First-principles data

Compound & Functional & Remark & Thermodynamic threshold energy at 0 K [eV] \\
\hline
AlF2⁻ + NH2 channel of dissociative attachment to AlF2(NH2) in the gas phase & ωB97M-V//ωB97X-D3(BJ) & not checked against measurements & 2.59 \\